Calculated properties

Ra2BiTaO6 (P4/mmm) was studied in HSE06, where its computed minimum direct band gap equals 2.44 eV and its volumetric mass density equals 9.52 g/cm^3.